At the GGA-PBE level, rutile SnO2 in P42/mnm (+1.5% biaxial strain in the (001) plane) shows a lowest optical phonon at the zone centre (negative if imaginary) of 111.6 cm⁻¹.
At the PET-OMAD-S (machine-learned potential) level, ZrTiO₄ in Cmmm, no. 65 (ε_biax = +0.8% in the (100) plane) shows a lowest optical phonon at the zone centre (negative if imaginary) of -210.2 cm⁻¹.
At the GGA-PBE level, NaCuAs in P6₃/mmc, no. 194 shows a lowest optical phonon at the zone centre (negative if imaginary) of 35.60 cm⁻¹.
According to GGA-PBEsol, MgCd2ZnS4 in P3m1 (-1.2% uniaxial strain along [11-20]) has a lowest optical phonon at the zone centre (negative if imaginary) of 33.95 cm⁻¹, a mean electronic relative permittivity of 5.599 and a long-wavelength refractive index (mean over directions) of 2.366.
At the MACE-MPA-0 (machine-learned potential) level, YScMn₂O₆ in P3̄m1, no. 164 (remark: not the ground state) shows a lowest optical phonon at the zone centre (negative if imaginary) of -64.70 cm⁻¹.
At the PET-MAD-S 1.6 (machine-learned potential) level, CdZnTe2 in P3m1 shows a lowest optical phonon at the zone centre (negative if imaginary) of 32.84 cm⁻¹.
According to PET-OMat-S (machine-learned potential), ZrCr₃B₂ in P6/mmm, no. 191 has a lowest optical phonon at the zone centre (negative if imaginary) of 155.6 cm⁻¹.
According to GGA-PBEsol, K₂PtC₂ in P3̄m1, no. 164 (ε_biax = +4.5% in the (112̄0) plane) has a lowest optical phonon at the zone centre (negative if imaginary) of 53.49 cm⁻¹.
At the GGA-PBEsol level, wurtzite InN shows a lowest optical phonon at the zone centre (negative if imaginary) of 83.61 cm⁻¹.
According to GGA-PBEsol, EuGe2-type SrGe₂ has a lowest optical phonon at the zone centre (negative if imaginary) of 121.6 cm⁻¹.
According to PET-OMat-S (machine-learned potential), a sheet of Sb2SeTe2 (+1.2% biaxial strain in its plane) has a lowest optical phonon at the zone centre (negative if imaginary) of 46.54 cm⁻¹.
According to GGA-PBEsol, PdMg in P4/mmm, no. 123 has a lowest optical phonon at the zone centre (negative if imaginary) of 239.3 cm⁻¹.
According to PBEsol+D3(BJ), BPS₄ in I222, no. 23 (ε_biax = +3.6% in the (001) plane) has a lowest optical phonon at the zone centre (negative if imaginary) of 95.77 cm⁻¹.
At the PET-OMat-S (machine-learned potential) level, InAlAsSb in Pmm2, no. 25 shows a lowest optical phonon at the zone centre (negative if imaginary) of 58.51 cm⁻¹.
According to GGA-PBEsol, Pb₂ZrTiO₆ in Pmm2, no. 25 (remark: doubtful) has a lowest optical phonon at the zone centre (negative if imaginary) of 15.88 cm⁻¹.
According to PET-OMAD-S (machine-learned potential), Sn₃STe₂ in P3̄m1, no. 164 has a lowest optical phonon at the zone centre (negative if imaginary) of 26.97 cm⁻¹.
According to r²SCAN, Zn₂SSe in P3m1, no. 156 (ε_biax = +0.5% in the (0001) plane) has a lowest optical phonon at the zone centre (negative if imaginary) of 62.95 cm⁻¹.
According to SevenNet-0 (machine-learned potential), RuCo2Cu in Cm has a lowest optical phonon at the zone centre (negative if imaginary) of 96.13 cm⁻¹.
According to GGA-PBE, TiMo in Cmmm, no. 65 has a lowest optical phonon at the zone centre (negative if imaginary) of 166.1 cm⁻¹.
At the MACE-MPA-0 (machine-learned potential) level, TiNiAl₂ in I4/mmm, no. 139 (under uniaxial strain of +3% in the [001] direction) shows a lowest optical phonon at the zone centre (negative if imaginary) of 144.3 cm⁻¹.
According to PBE+D4, GaBNAs in P-6m2 has a lowest optical phonon at the zone centre (negative if imaginary) of -133.5 cm⁻¹.
At the PET-MAD-S 1.6+D3(BJ) (machine-learned potential) level, GaAl₄As₅ in Imm2, no. 44 shows a lowest optical phonon at the zone centre (negative if imaginary) of 69.55 cm⁻¹.
According to PET-MAD-S 1.6 (machine-learned potential), A15 Ti₃Ir in Pm3̄n, no. 223 has a lowest optical phonon at the zone centre (negative if imaginary) of 121.2 cm⁻¹.
According to PET-OMat-S (machine-learned potential), B₂NP in P3m1, no. 156 (uniaxial [0001] strain of +3%, laterally clamped) has a lowest optical phonon at the zone centre (negative if imaginary) of 258.3 cm⁻¹.